Calculations on TbCuTe2 (P3m1) with GGA-PBEsol yield a f → unoccupied band transition energy within Hubbard-I of 3.5 eV. Calculations on Sm2O3 (samaria) (Ia-3) with GGA-PBEsol yield a f → unoccupied band transition energy within Hubbard-I of 6.6 eV. Calculations on Ce2O2Se (cerium oxyselenide) (P-3m1) with GGA-PBEsol yield a f → unoccupied band transition energy within Hubbard-I of 2.9 eV. With GGA-PBEsol, we obtain for Sm8Si4O14Te5Se (I41/amd) a f → unoccupied band transition energy within Hubbard-I of 7.2 eV. Calculations on LiTb2Ir2 (Immm) with GGA-PBEsol yield a f → unoccupied band transition energy within Hubbard-I of 1.9 eV. With GGA-PBEsol, we obtain for DyLu3Hg4 (Im-3m) a f → unoccupied band transition energy within Hubbard-I of 4.5 eV. Calculations on KUS2 (R-3m) with GGA-PBEsol yield a f → unoccupied band transition energy within Hubbard-I of 0.9 eV.